[DD-RSH-CAM] Zn4SSe3 (P3m1), at 1.5 GPa: computed bandgap = 3.15 eV